Calculated properties

| Compound | Case | Theory | Remark | Result |
|---|---|---|---|---|
| hydroxylated α-cristobalite SiO$_{2}$(101) (single silanols, 4.9 OH/nm²) | band of the Si-O stretch of OH bonded to Hf and Si (one mode per cell) at the reacting site after the step O-HfBr3* + H2S → O-HfBr2(SH)* + HBr (earlier: HfBr4 binds at O-H and loses Br as HBr), 1.6 nm² cell | rev-vdW-DF2 | the product may have lower forms | avg. bond length (stretching bonds) 1.691 Å |
| pristine Ir(111) slab | band of the symmetric C-H stretch of CH3 bonded to N (5 modes per cell) at the reacting site after the step Hf(NMe2)4 → Hf(NMe2)3* + NMe2*, 1.0 nm² cell | r²SCAN+rVV10 | the product may have lower forms | avg. bond length (stretching bonds) 1.102 Å; longitudinal interatomic force constant (Cartesian IFC) of the bond 27.2 eV/Å² |
| pristine Ru(0001) slab | band of the C-C stretch of CH3 bonded to C (one mode per cell) at the reacting site before the step Et* → CH2=CH2* + H* (earlier: Et is adsorbed alone), 1.0 nm² cell | rev-vdW-DF2 | - | avg. bond length (stretching bonds) 1.542 Å |
| β-Si3N4(0001) with 6.0 NH2 and 6.0 NH per nm² | band of the symmetric Si-N stretch of N bonded to Hf and two Si (one mode per cell) at the reacting site after the step N-HfCl(NH2)2* + NH3 → N-Hf(NH2)3* + HCl (earlier: HfCl4 binds at N-H and loses Cl as HCl, then NH3 replaces the grafted group's Cl with NH2, releasing HCl (twice)), 1.5 nm² cell | r²SCAN+rVV10 | the product may have lower forms | avg. bond length (stretching bonds) 1.694 Å; longitudinal interatomic force constant (Cartesian IFC) of the bond 20.9 eV/Å² |
| otherwise H-terminated Si(110) | band of the Si-H stretch of SiH2 bonded to C and Ge (2 modes per cell) at the reacting site after the step SiH3CH3(g) → SiH2CH3* + H* (at two bonded surface atoms (bare Ge and bare Ge)), 1.3 nm² cell | PBEsol | the product may have lower forms | avg. bond length (stretching bonds) 1.501 Å |
| InGaZnO$_{4}$ (amorphous, surface OH: 6.9 nm⁻²) | band of the Ga-O stretch of OH bonded to Ga (the higher in wavenumber of 2 such; one mode per cell) at the reacting site before the step O-H* + SiMe3(NMe2) → O-SiMe3* + HNMe2, 1.2 nm² cell | rev-vdW-DF2 | one small patch, and a learned potential made the glass | avg. bond length (stretching bonds) 1.807 Å |